{"formula": "bare Ge(100), with buckled dimers (p(2×2))", "case": "band of the antisymmetric C-H stretch of CH3 bonded to Si (6 modes per cell) at the reacting site after the step SiMe3(NMe2) → SiMe3* + NMe2*, 1.3 nm² cell", "xc": "DFT-PBEsol", "remark": "not checked against measurements; the product may have lower forms; rough, from few k-points", "IIR per cell (in-plane, x + y) [km/mol]": 22}
{"formula": "reaction 1/2 [RhCl(CO)2]2(g) + 1/4 [AlH(CH3)2]2(g) → Rh(s) + 1/2 Al(CH3)Cl2(g) + 2 CO(g) + 1/2 CH4(g)", "xc": "ωB97M(2) with measured sublimation enthalpies", "remark": "the same calculation in ωB97M-V missed its lab check", "reaction enthalpy ΔH at T = 298 K [eV]": -0.11}
{"formula": "bare Al(111)", "case": "Al atom (in AlCl2; bonded to 2 Cl, and to 2 Al of the surface) of the adsorbed product of the step AlCl3 → AlCl2* + Cl*, coverage 0.91 per nm²", "xc": "RPBE ΔSCF on r2SCAN+rVV10 geometries", "remark": "not checked against measurements; the product may have lower forms", "Al 2p3/2 BE shift from Al with 3 bonded Cl neighbors in AlCl3 vapor (WF of the adsorbate-free surface added) [eV]": -5.02}
{"formula": "isolated Au adatom at the A step of stepped Hf(0001) (square microfacet)", "xc": "transition-state theory on PBEsol", "remark": "the same calculation in r2SCAN+rVV10 missed its lab check on barriers", "hopping rate per path along the step edge, at its foot, at 25 °C [s⁻¹]": 20000, "hopping rate per path along the step edge, at its foot, at 100 °C [s⁻¹]": 810000, "hopping rate per path along the step edge, at its foot, at 250 °C [s⁻¹]": 5.4e+07, "hopping rate per path along the step edge, at its foot, at 400 °C [s⁻¹]": 5.5e+08}
{"formula": "CH3CHO(a) → CH3CO(a) + H(a) on the Al-terminated (100) face of NiAl", "xc": "RPBE//rev-vdW-DF2", "intrinsic activation energy of the surface step, from the adsorbed reactant [eV]": 0.56, "transition-state energy referenced to the vapor-phase reactant [eV]": -1.08}
{"formula": "clean (0001)-oriented α-Al2O3 slab", "case": "reaction AlCl3(en)* + 3 H* (on O) → Al vacancy holding 3 H + AlCl3(en)(g) (en = ethylenediamine) at a top Al atom (originally bonded to 3 O), 1.37 nm² cell", "xc": "RPBE//r2SCAN+rVV10", "remark": "not checked against measurements; a state may be metastable", "etch product desorption energy [eV]": 1.79}
{"formula": "transition state in the aqueous cleavage of the Ge-Si bond of GeH(SiH3)(OH)-SiH3 (a cluster model of SiGe) by HF with H3O⁺", "case": "3 further explicit waters, etchant at 1 mol/L, its parts already together, direct path with no adduct; at this point: Ge-F forms, Ge-Si breaks and 3 H transfers", "xc": "B3LYP-D4/C-PCM", "length of the Ge–Si bond to the leaving group [Å]": 3.285, "imaginary frequency (absolute value) [cm^-1]": 258, "length of the partially formed Ge-F bond [Å]": 1.815, "angle θ between the incipient bond and the bond to the leaving group (LG) [°]": 165}
{"formula": "a-SiOCN containing 11 at.% H (Si40O40N18C10H14 cell)", "case": "reaction Si-N + HBr → Si-Br + H-N of one molecule with one Si-N bond, at one 1.74 Å bond picked as typical, with the attacked Si bonded to 3 O and 1 N, and the leaving N to 1 H and 2 Si at angles of 107° and 139° to the bond", "xc": "PBE0-D3(BJ) on r2SCAN+rVV10 geometries", "remark": "not checked against measurements; the glass is a bond-switching model", "insertion energy of the intact molecule from the gas phase to a site beside the bond in the empty glass [eV]": -0.51}
{"formula": "metathesis reaction SiBr4 + SiH(CH3)3 → SiHBr3 + SiBr(CH3)3 in the gas phase", "xc": "ωB97M-V//ωB97X-D3(BJ)", "κ_Eckart (highest TS, 100 °C)": 1, "κ_Eckart (highest TS, 200 °C)": 1, "κ_Eckart (highest TS, 300 °C)": 1, "κ_Eckart (highest TS, 400 °C)": 1}
{"formula": "bare Pt(111)", "case": "ordered monolayer of the phosphonic acid C8H19O3P (R-PO(OH)2 → RPO3H* + ½ H2, R = octyl), 5 molecules per nm², 1 per cell", "xc": "r2SCAN+rVV10 on rev-vdW-DF2 geometries", "remark": "this kind of calculation missed its lab check; such changes were mostly too negative; includes a rearrangement of the surface", "ΔΦ [eV]": -2.26}
{"formula": "TaN", "sg": "P-62m", "case": "S migration by the interstitial mechanism, at rest S takes a site of N and pushes that atom out", "xc": "DFT-r2SCAN", "remark": "not checked against measurements; the small cell strains the interstitial, raising its energy; the small cell strains the saddle, raising its energy; a lower path may have been missed", "activation energy for migration along [001] neglecting zero-point energy [eV]": 4.68, "ZPE-corrected diffusion barrier along [001] [eV]": 4.65}
{"formula": "rhombohedral perovskite lanthanum aluminium oxide", "case": "diffusion of interstitial As, path: the lowest for long-range travel, charge +3", "xc": "DFT-r2SCAN", "remark": "rough, as the host's stress is far from linear; an unconfirmed saddle; a doubtful electronic state; it may have changed its form; not checked against measurements", "lowest migration barrier over all orientations with uniaxial stress along [100] giving +1% strain [eV]": 1.156}